We ran r2SCAN+U on NaCoF4 [P21/c] and found that its D<sub>calc</sub> is 3.66 g cm⁻³ and its energy relative to competing phases is -31 meV/atom. When rhombohedral KBi(SeO<sub>4</sub>)<sub>2</sub> [R-3] is calculated with r2SCAN meta-GGA, the magnetization M is 0.0 μB/atom. We ran HSE06 hybrid DFT on monoclinic CaCu<sub>2</sub>MnO<sub>6</sub> [C2/m] and found that its electronic band gap at the HSE06 level is 2.65 eV. We ran HSE06 hybrid DFT on tetragonal LuAgSe<sub>2</sub> [P-42<sub>1</sub>m] and found that its calculated energy band gap is 1.9 eV. When orthorhombic BeAl<sub>2</sub>SeS<sub>3</sub> [Pmn2<sub>1</sub>] is calculated with r2SCANh, the calculated minimum direct band gap is 3.43 eV and the D<sub>calc</sub> is 2.88 g cm⁻³. When monoclinic Rb<sub>2</sub>VF<sub>6</sub> [C2/m] is calculated with r2SCAN+U, the heat of formation is -3.2 eV atom⁻¹. We ran r2SCAN meta-GGA on tetragonal CsAg<sub>2</sub>BaTe<sub>4</sub> [I4mm] and found that its magnetization M is 0.0 μB/atom. When hexagonal U<sub>3</sub>MnSb<sub>5</sub> [P6<sub>3</sub>/mcm] is calculated with DFT (PBE), the maximum local magnetic moment is 3.43 μB, the volume magnetization μ<sub>0M</sub> is 0.58 T, the absolute DOS spin polarization at E<sub>F</sub> is 83 % and the energy gain of the FM state over the most stable alternative spin configuration is 19 meV per magnetic atom. We ran DFT (PBE) on tetragonal SrIr<sub>2</sub>As<sub>2</sub> [I4/mmm] and found that its volume is 20 A^3/atom. We ran r2SCAN+U on monoclinic GdMgAlTiO<sub>6</sub> [Pc] and found that its heat of formation is -3.4 eV atom⁻¹. When Pb2SnS4 [Pbam] is calculated with HSE06 hybrid DFT, the calculated minimum direct band gap is 1.65 eV. When hexagonal LiSrH<sub>3</sub> [P6<sub>3</sub>/mmc] is calculated with r2SCAN meta-GGA, the magnetization M is 0.0 μB/atom.